compound, case, theory, result
second transition state in the aqueous cleavage of the Si-Si bond of Si(SiH3)2(OH)-SiH3 (a cluster model of silicon) by HF2⁻ with NH4⁺, "3 further explicit waters, etchant at 1 mol/L, its parts already together, associative path; at this point: Si-Si breaks and H transfer", B3LYP-D4/C-PCM, d(Si–Si) for the bond to the leaving group 3.695 Å; imaginary frequency (absolute value) 44 1/cm
first transition state in the aqueous cleavage of the Si-Si bond of Si(OH)F2-SiH3 (a cluster model of silicon) by HF2⁻, "3 further explicit waters, etchant at 1 mol/L, associative path; at this point: Si-F forms and H transfer", B3LYP-D4/C-PCM, d(Si–Si) for the bond to the leaving group 2.326 Å; imaginary frequency (absolute value) 146 1/cm; incipient Si–F bond length 2.302 Å; bond angle between the attacking and departing groups 74 deg
second transition state in the aqueous oxidation of the Si-Si bond of Si(SiH3)F2-SiH3 (a cluster model of silicon) by ClO⁻, "3 further explicit waters, etchant at 1 mol/L, multistep oxidation; at this point: Si-O forms, Si-Si breaks and O-Cl breaks", B3LYP-D4/C-PCM, d(Si–Si) for the bond to the leaving group 2.439 Å; imaginary frequency (absolute value) 329 1/cm
the third intermediate in the aqueous cleavage of the Si-Si bond of Si(SiH3)2(OH)-SiH3 (a cluster model of silicon) by water, "4 further explicit waters, in pure water, associative path; at this point: with the bond broken and a new group on the center", B3LYP-D4/C-PCM, d(Si–Si) for the bond to the leaving group 4.015 Å
transition state in the aqueous cleavage of the Si-Si bond of Si(SiH3)F2-SiH3 (a cluster model of silicon) by HF, "no further explicit waters, etchant at 1 mol/L, direct path with no adduct; at this point: Si-F forms, Si-Si breaks and H transfer", B3LYP-D4/C-PCM, d(Si–Si) for the bond to the leaving group 2.619 Å; imaginary frequency (absolute value) 1244 1/cm; incipient Si–F bond length 2.153 Å; bond angle between the attacking and departing groups 79 deg
third transition state in the aqueous oxidation of the Si-Si bond of SiH2(OH)-Si(SiH3)3 (a cluster model of silicon) by H2O2, "3 further explicit waters, etchant at 1 mol/L, multistep oxidation; at this point: Si-O forms, Si-Si breaks, O-O breaks and H transfer", B3LYP-D4/C-PCM, d(Si–Si) for the bond to the leaving group 2.482 Å; imaginary frequency (absolute value) 457 1/cm
second transition state in the aqueous cleavage of the Si-Si bond of Si(OH)3-SiH3 (a cluster model of silicon) by HF2⁻, "4 further explicit waters, etchant at 1 mol/L, associative path; at this point: Si-Si breaks and 3 H transfers", B3LYP-D4/C-PCM, d(Si–Si) for the bond to the leaving group 3.452 Å; imaginary frequency (absolute value) 56 1/cm
the third intermediate in the aqueous cleavage of the Si-Si bond of SiH-Si across the dimer of a nine-atom cage cut from Si(100) and capped with H (a cluster model of silicon) by F⁻, "3 further explicit waters, etchant at 1 mol/L, associative path; at this point: with the bond broken and a new group on the center", B3LYP-D4/C-PCM, d(Si–Si) for the bond to the leaving group 4.577 Å
first transition state in the aqueous cleavage of the Si-Si bond of SiH2(OH)-SiH3 (a cluster model of silicon) by HF, "3 further explicit waters, etchant at 1 mol/L, associative path; at this point: Si-F forms and 2 H transfers", B3LYP-D4/C-PCM, d(Si–Si) for the bond to the leaving group 2.356 Å; imaginary frequency (absolute value) 572 1/cm; incipient Si–F bond length 1.968 Å; bond angle between the attacking and departing groups 83 deg
gaseous Si(SiCl3)Cl2, name: dichloro(trichlorosilyl)silicon, ωB97X-D3(BJ), silicon–silicon distance 2.323 Å; silicon–chlorine distance (centre to ligand) 2.045 Å; Cl-Si-Cl angle (at the central atom) 110 degrees; smallest Cl-Si-Si angle (at the central atom) 107 degrees; largest Cl-Si-Si angle (at the central atom) 108 degrees
intermediate in the aqueous oxidation of the Si-Si bond of Si(OH)3-SiH3 (a cluster model of silicon) by HO2⁻, "no further explicit waters, etchant at 1 mol/L, multistep oxidation; at this point: adduct", B3LYP-D4/C-PCM, d(Si–Si) for the bond to the leaving group 2.378 Å
"second transition state in the aqueous cleavage of the Si-Si bond of SiF2-Si on an edge of a ten-atom cage cut from silicon and capped with H, as on a (100) face (a cluster model of silicon) by HF", "3 further explicit waters, etchant at 1 mol/L, associative path; at this point: Si-Si breaks and 2 H transfers", B3LYP-D4/C-PCM, d(Si–Si) for the bond to the leaving group 4.415 Å; imaginary frequency (absolute value) 384 1/cm
first transition state in the aqueous cleavage of the Si-Si bond of Si(OH)3-SiH3 (a cluster model of silicon) by HF2⁻ with NH4⁺, "3 further explicit waters, etchant at 1 mol/L, its parts already together, associative path; at this point: Si-F forms", B3LYP-D4/C-PCM, d(Si–Si) for the bond to the leaving group 2.334 Å; imaginary frequency (absolute value) 105 1/cm; incipient Si–F bond length 2.198 Å; bond angle between the attacking and departing groups 78 deg
intermediate in the aqueous oxidation of the Si-Si bond of SiH(SiH3)(OH)-SiH3 (a cluster model of silicon) by peracetic acid, "3 further explicit waters, etchant at 1 mol/L, multistep oxidation; at this point: adduct", B3LYP-D4/C-PCM, d(Si–Si) for the bond to the leaving group 2.370 Å
second transition state in the aqueous cleavage of the Si-Si bond of Si(OH)3-SiH3 (a cluster model of silicon) by water (helped by HF), "3 further explicit waters, etchant at 1 mol/L, associative path; at this point: Si-Si breaks and 5 H transfers", B3LYP-D4/C-PCM, d(Si–Si) for the bond to the leaving group 3.141 Å; imaginary frequency (absolute value) 129 1/cm
"second intermediate in the aqueous cleavage of the Si-Si bond of Si(OH)F-Si on an edge of a ten-atom cage cut from silicon and capped with H, as on a (100) face (a cluster model of silicon) by OH⁻", "3 further explicit waters, etchant at 1 mol/L, associative path; at this point: with the bond broken and a new group on the center", B3LYP-D4/C-PCM, d(Si–Si) for the bond to the leaving group 4.241 Å
second transition state in the aqueous cleavage of the Si-Si bond of Si(GeH3)2(OH)-SiH3 (a cluster model of SiGe) by HF2⁻, "3 further explicit waters, etchant at 1 mol/L, associative path; at this point: Si-Si breaks", B3LYP-D4/C-PCM, d(Si–Si) for the bond to the leaving group 3.363 Å; imaginary frequency (absolute value) 127 1/cm
"second intermediate in the aqueous cleavage of the Si-Si bond of Si(OH)F-Si on an edge of a ten-atom cage cut from silicon and capped with H, as on a (100) face (a cluster model of silicon) by HF2⁻", "3 further explicit waters, etchant at 1 mol/L, associative path; at this point: with the bond broken and a new group on the center", B3LYP-D4/C-PCM, d(Si–Si) for the bond to the leaving group 4.242 Å
"the first transition state in the aqueous cleavage of the Si-Si bond of SiH-Si at a corner of a ten-atom cage cut from silicon and capped with H, as on a (111) face (a cluster model of silicon) by HF", "3 further explicit waters, etchant at 1 mol/L, associative path; at this point: Si-F forms and 2 H transfers", B3LYP-D4/C-PCM, d(Si–Si) for the bond to the leaving group 2.345 Å; imaginary frequency (absolute value) 240 1/cm; incipient Si–F bond length 1.967 Å; bond angle between the attacking and departing groups 88 deg
gaseous Si(SiH3)Cl, name: chloro(silyl)silicon, ωB97X-D3(BJ), silicon–silicon distance 2.389 Å; silicon–chlorine distance (centre to ligand) 2.084 Å; Cl-Si-Si angle (at the central atom) 93 degrees
transition state in the aqueous cleavage of the Si-Si bond of Si(SiH3)(OH)2-SiH3 (a cluster model of silicon) by H3PO4, "3 further explicit waters, etchant at 1 mol/L, direct path with no adduct; at this point: Si-O forms, Si-Si breaks and 3 H transfers", B3LYP-D4/C-PCM, d(Si–Si) for the bond to the leaving group 3.463 Å; imaginary frequency (absolute value) 42 1/cm; incipient Si–O bond length 1.670 Å; bond angle between the attacking and departing groups 172 deg
intermediate in the aqueous cleavage of the Si-Si bond of SiF3-SiH3 (a cluster model of silicon) by water, "3 further explicit waters, in pure water, associative path; at this point: adduct", B3LYP-D4/C-PCM, d(Si–Si) for the bond to the leaving group 2.346 Å; new-bond length d(Si–O) 1.695 Å; bond angle between the newly attached and departing groups 126 deg
transition state in the aqueous cleavage of the Si-Si bond of Si(SiH3)2(OH)-SiH3 (a cluster model of silicon) by water, "2 further explicit waters, in pure water, direct path with no adduct; at this point: Si-O forms, Si-Si breaks and 4 H transfers", B3LYP-D4/C-PCM, d(Si–Si) for the bond to the leaving group 3.760 Å; imaginary frequency (absolute value) 43 1/cm; incipient Si–O bond length 1.689 Å; bond angle between the attacking and departing groups 165 deg
aqueous-phase SiH2(OH)-SiH2OH, "starting structure, before any attack on the bond at the dash", B3LYP-D4/C-PCM, d(Si–Si) for the bond to the leaving group 2.352 Å
the first transition state in the aqueous cleavage of the Si-Si bond of SiH(SiH3)2-SiH3 (a cluster model of silicon) by HF with H3O⁺, "3 further explicit waters, etchant at 1 mol/L, its parts already together, associative path; at this point: Si-F forms and 4 H transfers", B3LYP-D4/C-PCM, d(Si–Si) for the bond to the leaving group 2.345 Å; imaginary frequency (absolute value) 89 1/cm; incipient Si–F bond length 2.043 Å; bond angle between the attacking and departing groups 82 deg
the first transition state in the aqueous oxidation of the Si-Si bond of SiH-Si across the dimer of a nine-atom cage cut from Si(100) and capped with H (a cluster model of silicon) by H2O2, "3 further explicit waters, etchant at 1 mol/L, multistep oxidation; at this point: Si-O forms and 2 H transfers", B3LYP-D4/C-PCM, d(Si–Si) for the bond to the leaving group 2.379 Å; imaginary frequency (absolute value) 378 1/cm
the first transition state in the aqueous cleavage of the Si-Si bond of Si(OH)3-SiH3 (a cluster model of silicon) by two HF, "3 further explicit waters, etchant at 1 mol/L, its parts already together, associative path; at this point: Si-F forms", B3LYP-D4/C-PCM, d(Si–Si) for the bond to the leaving group 2.333 Å; imaginary frequency (absolute value) 129 1/cm; incipient Si–F bond length 2.204 Å; bond angle between the attacking and departing groups 78 deg
"second intermediate in the aqueous cleavage of the Si-Si bond of SiF2-Si on an edge of a ten-atom cage cut from silicon and capped with H, as on a (100) face (a cluster model of silicon) by F⁻", "3 further explicit waters, etchant at 1 mol/L, associative path; at this point: with the bond broken and a new group on the center", B3LYP-D4/C-PCM, d(Si–Si) for the bond to the leaving group 4.306 Å; new-bond length d(Si–O) 1.869 Å; bond angle between the newly attached and departing groups 43 deg
second transition state in the aqueous oxidation of the Si-Si bond of SiF-Si across the dimer of a nine-atom cage cut from Si(100) and capped with H (a cluster model of silicon) by H2O2, "3 further explicit waters, etchant at 1 mol/L, multistep oxidation; at this point: Si-O forms, Si-Si breaks, O-O breaks and 2 H transfers", B3LYP-D4/C-PCM, d(Si–Si) for the bond to the leaving group 2.593 Å; imaginary frequency (absolute value) 387 1/cm
transition state in the aqueous oxidation of the Si-Si bond of SiH2-SiH2 in the ring SiH2(SiH2)3 (a cluster model of amorphous silicon) by H2O2, "3 further explicit waters, etchant at 1 mol/L, one-step oxidation; at this point: 2 Si-O bonds form, Si-Si breaks, O-O breaks and 3 H transfers", B3LYP-D4/C-PCM, d(Si–Si) for the bond to the leaving group 2.486 Å; imaginary frequency (absolute value) 466 1/cm; incipient Si–O bond length 1.815 Å; bond angle between the attacking and departing groups 74 deg
the first transition state in the aqueous cleavage of the Si-Si bond of Si(SiH3)2(OH)-SiH3 (a cluster model of silicon) by water, "3 further explicit waters, in pure water, associative path; at this point: Si-O forms and 2 H transfers", B3LYP-D4/C-PCM, d(Si–Si) for the bond to the leaving group 2.578 Å; imaginary frequency (absolute value) 403 1/cm; incipient Si–O bond length 1.808 Å; bond angle between the attacking and departing groups 174 deg
intermediate in the aqueous oxidation of the Si-Si bond of Si(OH)2F-SiH3 (a cluster model of silicon) by H2O2, "3 further explicit waters, etchant at 1 mol/L, multistep oxidation; at this point: adduct", B3LYP-D4/C-PCM, d(Si–Si) for the bond to the leaving group 2.350 Å